{"formula": "H-passivated Ge(100)-2×1 surface (one H per dimer atom) relative to amorphous SiO2 with 4.1 OH groups per nm²", "case": "initial uptake of SiH3Cl with no inhibitor, p_precursor = 10 Pa", "xc": "transition-state theory on rev-vdW-DF2//r2SCAN+rVV10 (no better than guessing on published processes)", "remark": "this method missed its lab check on sticking probabilities; first steps on ideal surfaces, not a film's selectivity; one patch of a glass that a learned potential made; the slab has a lower form; this approach missed its lab check on selectivity", "log10 of the uptake rate on H-terminated Ge over that on SiO2 (400 °C)": -4.1, "log10 of the uptake rate on H-terminated Ge over that on SiO2 (500 °C)": -3.4, "log10 of the uptake rate on H-terminated Ge over that on SiO2 (600 °C)": -2.8}